First-principles data

According to DFT-r2SCAN, RhIrCu (space group P63mc) has a real part of the relative permittivity at 633 nm of -18 and an imaginary part of the dielectric function at 633 nm of 24.